Simulation summary

amorphous SiO2 with 1.4 free OH per nm², etch step (*O)2SiF2 + HF(g) + NH3(g) → (*O)SiF3 + *OH + NH3(g) (HF breaking the Si-O back bond, with NH3 as the proton's relay; once the site has reacted with 1 HF), at the Si that starts bonded to F at 1.58, F at 1.58, O at 1.59 and O at 1.60 Å, whose 1.60 Å bond breaks, 1.45 nm² cell | r2SCAN+rVV10 (remark: one patch of a glass that a learned potential made; one site of one small amorphous model; the surface is metastable, as it has a lower form) | Δμ⊥ per cell (outward positive, post-step minus pre-step surface, any gas product gone) 0.08 e Å
substitutional Ni on Al sites at the RhAl(110)/O-terminated α-quartz SiO2(0001) coincidence interface, 1 solute per 1.25 nm², 10:6 surface unit cell match, twist angle 0°, SiO2 strain 0.9% and -1.1% | PBEsol (remark: not checked against measurements; an idealized interface, with no sites tried inside the SiO2; the partner has distorted) | min E_seg vs. substitutional solute in bulk RhAl (E_seg < 0: segregation favored) 0.67 eV
F-43m CdTe containing 9.0×10²⁰ cm⁻³ of Sb_Te defects (6.25% of Te sites), periodically arranged neutral impurities, cell dimensions from r2SCAN+rVV10 for the undoped crystal, no spin-orbit interaction | TASK on r2SCAN geometries (remark: not checked against measurements) | energy shift upon doping of the lowest component of the split valence band maximum -0.428 eV | spectral weight of the lowest sublevel of the split valence band edge 17 % | doping-induced shift of the second-lowest VBM-derived level 0.249 eV | spectral weight carried by the second-lowest component of the split valence band maximum 82 %
gas-phase protolytic release of MeCpH from (MeCp)Rh(chd) by CH3SH, leaving Rh(CH3S)(chd), MeCpH: 1-methylcyclopentadiene, chd: 1,3-cyclohexadiene | transition-state theory with Eckart tunneling on PBE0-D3(BJ)//ωB97X-D3(BJ) (remark: the same calculation in ωB97M-V missed its lab check on rates; part of the path wasn't followed, so the barrier may be higher) | log10 of the high-pressure-limit rate constant (cm³ molecule⁻¹ s⁻¹) at 100 °C -25.2 | log10 of the high-pressure-limit rate constant (cm³ molecule⁻¹ s⁻¹) at 200 °C -22.5 | log10 of the high-pressure-limit rate constant (cm³ molecule⁻¹ s⁻¹) at 300 °C -21.1 | log10 of the high-pressure-limit rate constant (cm³ molecule⁻¹ s⁻¹) at 400 °C -20.1
the reaction SiI3OCH(CH2N(CH3)2)(CH3)* → dmap* + SiI3* on Ni/Si-terminated NiSi(010) (axes b < a < c), dmap: 1-dimethylamino-2-propoxide | rev-vdW-DF2 (remark: this method missed its lab check; the path may rise further; it probably has a faster way to split; only an estimate, as no saddle converged) | Ea,app (from the gas-phase reactant) -1.62 eV
bare Cu(111), C atom (bonded to O and Co; one of 2 alike) of intact adsorbed Co2(CO)8, coverage 1.14 per nm² | r2SCAN+rVV10 (remark: at best metastable, as a reacted form is lower) | carbon–oxygen bond length 1.14 Å | carbon–cobalt bond length 1.76 Å | vertical distance above the highest heavy atom of the adsorbate-free surface 4.0 Å
Ta5N6 in P63/mcm, beryllium replacing nitrogen (BeN) | r2SCAN (remark: not checked against measurements; the ideal crystal is unstable in this method) | dissolution energy of Be with bulk Be and N2 as reference states 3.21 eV
rutile GeO2 in P42/mnm, Cu on Ge's site, charge -2, spin 1/2, about C2h symmetry | r2SCAN on HSE06 geometries | total copper spin population 0.75 electrons | total germanium spin population -0.01 electrons | total oxygen spin population 0.27 electrons
cobalt monosilicide in P213, B20 structure, relaxed shear on (001) along [110] | RPBE (remark: the same calculation in r2SCAN missed its lab check) | theoretical shear strength at the first true-stress peak 19.8 GPa
rutile SnO2 in P42/mnm, F on O's site next to In on Sn's site, charge +1, spin 1/2, about Cs symmetry, nucleus: F with 2 Sn at 2.16 to 2.17 Å and 1 In at 2.32 Å, part of the defect, 3.33 Å from the atom with the most spin | HSE06 | integrated spin magnetization in the atom's Voronoi volume -0.001 electrons
CH2 adsorbed on Ir(111) precovered with 2.5 Me-amd per nm², 1.61 nm² cell, Me-amd: N,N'-dimethylacetamidinate | rev-vdW-DF2 | shortest C–Ir bond length between adsorbate and surface 2.08 Å | longest intra-adsorbate C-H bond length 1.11 Å
amorphous HfO2 between Ti3AlC(001) electrodes, O atom (bonded to 4 Hf at 2.03 to 2.81 Å; 3.4 Å from the defect's centre; 4.5 Å into the amorphous HfO2 from the electrode's outer plane) at N on O's site (1.6 Å into the amorphous HfO2 from the electrode's outer plane) in a stack | LAK ΔSCF on r2SCAN geometries (remark: atoms' shifts narrowly missed their lab check; one small model of the interface; the stack's own moments are left out) | defect-induced shift in the O 1s binding energy of the same atom -0.13 eV